DFT results

Within HSE06 ΔSCF, a Ge atom (bonded to 4 Si at 2.40 to 2.60 Å; 3.6 Å from the defect's centre; 0.9 Å into the Si0.5Ge0.5 from the interface) at a Si vacancy (charge -2; 3.5 Å into the Si0.5Ge0.5 from the interface) in a stack of pseudomorphic Si0.5Ge0.5 on Si(001) (remark: atoms' shifts narrowly missed their lab check; one small model of the interface) is found to have an E_B(Ge 2p) − ⟨E_B⟩(Ge 2p inside defect-free Si0.5Ge0.5) of -0.83 eV.
a single P adatom on Ag(100) was studied in RPBE (remark: not checked against measurements), where its E_ads (vs. isolated atom, negative = bound) equals -3.069 eV.
Within r2SCAN ΔSCF, a Mg dopant on a Hf site complexed with an Y dopant on a Hf site in monoclinic HfO2 (P21/c) (charge -1, atom: O with 1 O at 1.50 Å, 1 Mg at 2.08 Å, 1 Hf at 2.21 Å and 1 Y at 2.85 Å, 2.1 Å from the defect) (remark: such values missed their lab check; less sure, as charge may have moved towards the hole) is found to have a ΔE_B(O 1s) relative to the same site in the perfect lattice of 2.02 eV, an O 1s core-level shift with respect to the site-averaged pristine bulk value of 1.77 eV and a final-state term of the O 1s CLS (referenced to the equivalent site in the defect-free bulk) of 0.12 eV.
Within rev-vdW-DF2, solid Cr(C10H10)(CO)3 (C10H10 has SMILES CC1=Cc2ccccc2C1) (molecular crystal, space group P212121, 4 formula units per primitive cell) (remark: this method missed its lab check on differences between like compounds) is found to have a zero-point energy contribution to the sublimation enthalpy of -4.0 kJ/mol.
The Ga vacancy complexed with H in an interstitial position in zinc-blende GaSb (F-43m) (charge -2, atom: Ga with 4 Sb at 2.63 to 2.69 Å, 4.2 Å from the defect) was studied in HSE06 ΔSCF on r2SCAN geometries (remark: such values missed their lab check, which had only other elements; one k-point can split like atoms by about 0.3 eV), where its ΔBE(Ga 2p) vs. defect-free bulk equals -0.52 eV.
Within RPBE on r2SCAN geometries, a Ge dopant on a Ti site in TiC (Fm-3m) (remark: not checked against measurements) is found to have a heat of solution of germanium (references: bulk Ge and bulk Ti) of 5.93 eV.
Within r2SCAN+rVV10, the reaction AsH2* → AsH* + H* (decomposition of an adsorbed fragment; the group's H moves to a surface As atom that is three or more bonds from its site) at two bonded surface atoms (Al-AsH2 and As-H) on otherwise clean AlAs(110) surface (1.36 nm² cell) is found to have a d_H-As (new bond, final state) of 1.52 angstrom.
Within LAK on r2SCAN geometries, an O atom (bonded to 1 In and 2 Zn; 2.76 Å from the defect) at interstitial H (charge +1; as a hydroxyl; nearest metals Zn at 2.3 Å, Zn at 2.5 Å, In at 2.8 Å, In at 2.8 Å and In at 3.0 Å) in amorphous In-Zn mixed oxide with a molar In-to-Zn ratio of 1:3 (remark: such values missed their lab check; a learned potential made the glass; includes a lasting rearrangement of the glass) is found to have a ¹⁷O C_Q of 4.05 MHz.